First-principles data

[SevenNet-0 (machine-learned potential)] monoclinic Sc3InN4 (C2/m), C2/m ordered phase, 42% dissimilar pairs: cell volume per atom = 11.8 Å³ per atom
[PBE+D3(BJ)] tetragonal PbWN2Se2 (P4mm): heat of formation = 0.20 eV per atom
[DFT-PBEsol] tetragonal BaPbHf2O6 (P4/mmm), at 10 gigapascals: cell volume per atom = 13.4 Å³ per atom
[DFT-PBEsol] hexagonal Ca2Cl3Br (P-6m2): density = 2.151 g cm⁻³, average nearest-neighbor distance = 2.664 Å, cell parameter a = 4.712 Å, c-axis length = 10.70 Å, Ca-site bond length averaged over the 5 nearest neighbours = 2.702 Å